Computed values

Calculations on Na3Cl2Br (I4/mmm, no. 139) (+3% biaxial strain in the (110) plane) with SevenNet-0 (machine-learned potential) yield a volume of 25.7 Å³ per atom. With DFT-PBE, we obtain for ZrTi3S8 (C222, no. 21) an energy of formation of -1.22 eV per atom. Calculations on MgSiO3 (magnesium metasilicate) (Cm, no. 8) with HSE06@PBE yield a calculated smallest direct gap of 3.440 eV. Experimentally, MgSiO3 (enstatite, Pbca) has a band gap of 8.8 eV (300 K, normal-incidence specular reflectance). Calculations on an isolated sheet of HfSeTe with DFT-HSE06 yield an ionization potential of 4.83 eV.